{"formula": "H diffusion along the (21-31) twin boundary in hcp Ru", "xc": "RPBE", "remark": "the same calculation in r2SCAN missed its lab check", "ΔE_sub of H relative to the most stable H state there [eV]": 1.23, "relative energy of interstitial H, referenced to the most stable H state there [eV]": 0.00}
{"formula": "amorphous indium tungsten oxide (In:W = 14:1 in atomic ratio) with interstitial hydrogen", "case": "sample-averaged value", "xc": "HISS", "remark": "a learned potential made the glass; not checked against measurements; single trapped electrons weren't searched, and may be lower in hybrids", "conduction band minimum minus the (+1/-1) transition level from the lowest formation energy over sites in each charge state (only the hydride included for -1) [eV]": -0.84}